DFT results

- AlB2 (P6/mmm, No. 191): TASK (remark: not checked against measurements) product ρλ of resistivity and mean free path (constant mean free path, along a) 12.1 ×10⁻¹⁶ Ω m², product ρλ of resistivity and mean free path (constant mean free path, along c) 7.06 ×10⁻¹⁶ Ω m², product ρλ of resistivity and mean free path (constant mean free path, averaged over directions) 9.78 ×10⁻¹⁶ Ω m²
- pair of neutral Ba and Ta atoms in vacuum, lowest electronic state found, relative to the separated-atom limit: scalar-relativistic Hartree-Fock (remark: not checked against measurements; lacks spin-orbit coupling, which matters here) interaction energy (1.2 Å apart) 143.2 eV, interaction energy (1.3 Å apart) 97.23 eV, interaction energy (1.4 Å apart) 65.90 eV, interaction energy (1.5 Å apart) 45.11 eV, interaction energy (1.6 Å apart) 30.71 eV, interaction energy (1.8 Å apart) 14.14 eV
- OH/NH-covered β-Si3N4(0001), with 6.0 OH nm⁻² and 6.0 NH nm⁻², reaction O-[C4H12NSi]* + Ru(EtCp)2 → O-Ru(EtCp)* + [C4H12NSi]EtCp (Ru(EtCp)2 = bis(ethylcyclopentadienyl)ruthenium) at a full inhibitor layer of bis(dimethylamino)dimethylsilane (bound by SiMe2(NMe2)2 + H* → SiC4H12N* + C2H7N; 2.0 per nm²), surface cell area 1.50 nm², p = 10 Pa: transition-state theory on optB88-vdW//r2SCAN+rVV10 (remark: not checked against measurements; from a constrained structure, not a true saddle; the slab has a lower form; with estimated vibrations) log10 of the rate constant of the reaction from the adsorbed state in s⁻¹ (250 °C) -65.5
- anatase TiO2 with 2 Al for Ti and 2 interstitial H in 8 formula units, lowest arrangement found, stress-free, space group P21, the ideal anatase cell's axes a ≤ b, single domain at 0 K and fixed strain: GGA-PBEsol (remark: the same calculation in r2SCAN+rVV10 missed its lab check) permittivity between fields of ±1 MV/cm (along b) 36.8, polarization induced by 1 MV/cm (along b, in the stiffer sense) 3.15 μC/cm², energy density stored at 1 MV/cm (along b, in the stiffer sense) 1.57 J/cm³, polarization induced by 1 MV/cm (along b, in the softer sense) 3.19 μC/cm², energy density stored at 1 MV/cm (along b, in the softer sense) 1.59 J/cm³
- Pb on free-standing 1L h-BN with a V_B whose 3 under-coordinated rim atoms are replaced by O: rev-vdW-DF2 on r2SCAN+rVV10 geometries (remark: the same calculation in r2SCAN+rVV10 missed its lab check) binding energy (at its deepest site, against the free atom, positive if bound) 0.56 eV, energy relative to the free atom (at the transition state for passing through) 5.01 eV, energy relative to an adatom on the pristine sheet (at its deepest site) -0.07 eV, energy relative to an adatom on the pristine sheet (at the transition state for passing through) 5.49 eV
- alpha-Al2O3 (R-3c, No. 167), Br substitutional on O, defects of charge +1 at 1×10²⁰ cm⁻³, no scattering by free electrons or holes, mean over crystal directions: PBEsol (partly with r2SCAN force constants) + T-matrix and Boltzmann transport (remark: the same calculation in r2SCAN missed its lab check on dopants that give free carriers; the defect's scattering is probably a little low) lattice thermal conductivity at 200 K 43.0 W/(m K), lattice thermal conductivity at 400 K 20.0 W/(m K), lattice thermal conductivity at 600 K 13.7 W/(m K)
- monoclinic (P21/c) HfO2 with Gd on 12.5% of the cation sites and compensating vacancies on 3.12% of the O sites, clamped to the polar phase's (001) plane at +2% biaxial strain, in its own lowest orientation, one quasi-random Hf28Gd4O62 cell: DFT-LDA (remark: not checked against measurements) shortest edge of the pseudocubic cell 5.116 Å, middle edge of the pseudocubic cell 5.124 Å, longest edge of the pseudocubic cell 5.302 Å
- 4-cation-layer unsupported (101) slab of anatase TiO2 (space group I41/amd), in-plane lattice constants optimized, areas taken before relaxation, unpassivated: r2SCAN+rVV10 (remark: not checked against measurements) effective coordination number in cation layer 1 (counted from the surface, mean of both faces) 5.1, effective coordination number in cation layer 2 (counted from the surface, mean of both faces) 5.9
- the reaction Ru(cyclo[CCHCHCHCH])* → Ru* + cyclo[CCHCHCHCH]* on Ru(10-11): r2SCAN+rVV10//rev-vdW-DF2 (remark: the same calculation in rev-vdW-DF2 missed its lab check) activation barrier from the adsorbed reactant 0.74 eV
- aqueous-phase ligand substitution ([VO2(H2O)4]⁺ + C6H6O2 → [VO(C6H5O2)(OH)(H2O)2]⁺ + 2 H2O), ligand, in any protonation state: catecholate: PBE0-D3(BJ)/SMD//B3LYP-D4 with 12 explicit outer waters (remark: not checked against measurements, and ωB97M-V/SMD's mean absolute error on binding constants is 1.8 log units) log10 of the equilibrium constant at 25 °C 4.2
- reaction Rh(CH3C(O)CHC(CH2)O)(acac)* → Rh(acac)* + CH3C(O)CHC(CH2)O* on Rh(111) precovered with 2.5 I per nm², 1.57 nm² cell, acac: acetylacetonate: harmonic transition-state theory on RPBE//rev-vdW-DF2 (remark: DFT didn't follow the whole path) log10 of the forward rate constant in s⁻¹ (200 °C) 3.8, log10 of the forward rate constant in s⁻¹ (300 °C) 5.6, log10 of the forward rate constant in s⁻¹ (400 °C) 6.9, log10 of the backward rate constant in s⁻¹ (300 °C, per site at unit coverages) 4.6
- gas-phase ion-pair formation e⁻ + WO2(OEt)2 → WO2(OEt)⁻ + OEt⁺ (rearranged) + e⁻: B2GP-PLYP-D3(BJ)//ωB97X-D3(BJ) (remark: not checked against measurements) thermochemical threshold energy at 0 K 9.08 eV
- the aqueous equilibrium [Ag(H2O)5]⁺ + C3H3N2⁻ ⇌ [Ag(C3H4N2)(OH)] + 4 H2O, ligand, in any protonation state: pyrazole: r2SCAN-D4/SMD//B3LYP-D4 with no outer waters (remark: the same calculation in ωB97M-V/SMD missed its lab check; the method's mean absolute error on like measurements is 8.8 log units; a structure keeps a stray imaginary mode) log10 of the binding constant at 25 °C 16.9
- bond scission in a free TaF5(PH3) molecule to form TaF5 and PH3: B2GP-PLYP-D3(BJ)//ωB97X-D3(BJ) (remark: not checked against measurements) bond dissociation energy at 0 K 0.69 eV
- the aqueous cleavage of the B-N bond of B(OH)2-NHSiH3 (a cluster model of SiBN) by water (helped by H3PO4), 3 further explicit waters, etchant at 1 mol/L, associative path: ωB97M-V/C-PCM//B3LYP-D4 (remark: this method missed its lab check; in ωB97M-V/SMD it lies below a neighboring minimum, so is no barrier from that side) Gibbs energy of the second transition state relative to the separated reactants (H transfer, 25 °C) 26.0 kJ/mol
- otherwise hydrogen-covered 4H-SiC(0001), reaction H2(g) + Cl* → H* + HCl(g) (exchange with a surface group; the two bonds swap partners) at a surface Si atom, next to an H-covered Si atom, in-plane cell area 0.98 nm²: rev-vdW-DF2//r2SCAN+rVV10 (remark: not checked against measurements) adsorption energy before reaction (negative if bound) -0.04 eV, reaction energy (from the separated reactants to the separated products) 0.97 eV, reaction energy (from the separated reactants to the adsorbed products, before desorption) 0.85 eV, desorption energy of the gaseous product 0.12 eV
- bare W(110), surface W atom (bonded to 10 W, and to O of the adsorbate; 0.2 Å above the adsorbate-free surface's top heavy atom; one of 3 alike) beside intact adsorbed Hf(OMe)4, coverage 0.88 per nm²: r2SCAN ΔSCF on r2SCAN+rVV10 geometries (remark: its lab check passed, but had no case like this) core-level W 4f7/2 binding energy (from the Fermi level, calibrated to one measured line) 31.53 eV, core-level W 4f7/2 binding-energy shift (relative to the substrate's own line) 0.14 eV, initial-state part of the W 4f7/2 shift (relative to the substrate's own line) 0.31 eV, final-state (screening) part of the W 4f7/2 shift (relative to the substrate's own line) -0.17 eV
- gaseous ZrCl3(NSi2H6), name: trichloro(disilylamido)zirconium: PBE0-D3(BJ)//ωB97X-D3(BJ) (remark: not checked against measurements) vertical ionization energy 9.99 eV, adiabatic ionization energy 9.34 eV, vertical electron affinity 0.73 eV, adiabatic electron affinity 1.37 eV, anion vertical detachment energy 2.05 eV
- the gas-phase dissociation IrF2Cl⁻ → IrF2 + Cl⁻: ωB97M-V//ωB97X-D3(BJ) (remark: not checked against measurements; a ground state's spin is unsure) dissociation energy at 0 K 2.01 eV
- the gas-phase silylation Ru(EtCp)(dmpd) + SiH4 → Ru(SiH3)(dmpd) + EtCpH, EtCpH: 1-ethylcyclopentadiene, dmpd: 2,4-dimethylpentadienyl: ωB97X-D3(BJ) activation entropy at 298 K and 1 bar (from separated reactants, singlet path) -150.6 J/(mol K), zero-point contribution to the activation enthalpy (from separated reactants, singlet path) 1.6 kJ/mol
- diamond cubic Si (Fd-3m), Be on Si's site: r2SCAN with HSE06 band edges transition level above valence band (-1/-2) 0.47 eV, transition level below conduction band (-1/-2) 0.67 eV
- gas-phase reaction GeCl3(OH) → GeCl3 + OH: r2SCAN-D4//PBE0-D3(BJ) (remark: not checked against measurements) bond dissociation enthalpy at 298 K 388.0 kJ/mol
- Ir (Fm-3m), C-N pair (interstitial C and interstitial N), 108-site supercell, 3.36 Å apart, sharing 1 host neighbour, C beside 6 Ir, N beside 4 Ir: PBEsol on rescaled r2SCAN geometries (remark: not checked against measurements; may not be converged with the cell's size) binding energy (positive if they attract) -0.207 eV
- gas-phase ion-pair formation e⁻ + Mo(iPrCp)2H → Mo(iPrCp)2⁺ + H⁻ + e⁻: B2GP-PLYP-D3(BJ)//ωB97X-D3(BJ) (remark: not checked against measurements) thermochemical threshold energy at 0 K 7.86 eV
- the product complex of the gas-phase ligand exchange MoCl5 + Al(CH3)3 → Mo(CH3)Cl4 + Al(CH3)2Cl, doublet: ωB97X-D3(BJ) Al-Cl distance (bond that the reaction forms) 2.27 Å, Al-Cl Mayer bond order (bond that the reaction forms) 0.65
- Na interstitial in a-Nb2O5, for q = +1, averaged over cells with only the lowest-energy site of each counted: r²SCAN (remark: a learned potential made the glass) Bader charge of Na 0.91 e, net spin moment 0 μB
- amorphous indium-gallium oxide (2:1 In:Ga), In atom (bonded to 5 O; 3.12 Å from the defect) at an O vacancy holding one H (charge +1; as H on metal; the missing O was bonded to 2 In and 1 Ga; nearest metals In at 2.0 Å, In at 2.1 Å, Ga at 2.8 Å, In at 3.1 Å and Ga at 3.2 Å): LAK on r2SCAN geometries (remark: such values missed their lab check, which had only other elements; a learned potential made the glass; includes a lasting rearrangement of the glass) quadrupole coupling C_Q of ¹¹⁵In 140 MHz
- metal-insulator-metal stack (amorphous Al2O3, TiN(001) electrodes, O excess of 5.2 atoms/nm²), O atom (bonded to 3 Al at 1.78 to 1.82 Å; 2.7 Å from the defect's centre; 3.8 Å into the amorphous Al2O3 from the electrode's outer plane) at an O vacancy (3.9 Å into the amorphous Al2O3 from the electrode's outer plane) in a stack: r²SCAN (remark: one small model of the interface; the stack has a lower, rebuilt form) Bader charge of O (ground state) -1.74 e, gain of electrons on the atom with a core hole (in the bands within about 1 eV of the Fermi level) 0.00
- HfO2 (Pca2₁), (101) thin film, +2% biaxial misfit strain, collective polarization reversal with O²⁻ moving across the cation layers, via space group Pbcm: r2SCAN+rVV10 mean travel of the anions relative to the cations 0.729 Å, effective charge of an anion over its travel -2.06 e
- formation of [GeF3(OH)2]⁻ from aqueous [GeF3(OH)(H2O)2] with release of H2O and H⁺: DLPNO-CCSD(T)/CBS//B3LYP-D4 plus ωB97M-V/SMD solvation with no outer waters and a literature proton hydration energy (remark: the same calculation in ωB97M-V/SMD missed its lab check; the method's mean absolute error on like measurements is 4.4 log units) pKa at 25 °C -5.2
- 3R-MoS2 (R3m, No. 160), Na substitutional on Mo: DD-RSH-CAM zero phonon line (hole capture at charge -2) 0.76 eV, relaxation energy (hole capture at charge -2) 0.03 eV, emission peak if radiative (hole capture at charge -2) 0.73 eV, emission width at 300 K (hole capture at charge -2) 0.10 eV
- wurtzite AlN (P6_3mc, No. 186), Zr substitutional on Al, charge +1, atom: N with 4 Al at 1.91 to 1.96 Å and 1 Zr at 2.91 Å, 2.9 Å from the defect: r2SCAN ΔSCF (remark: such values missed their lab check) core-level N 1s binding-energy shift (relative to the perfect crystal) 0.79 eV, initial-state part of the N 1s shift (relative to the perfect crystal) 0.93 eV, final-state (screening) part of the N 1s shift (relative to the perfect crystal) -0.14 eV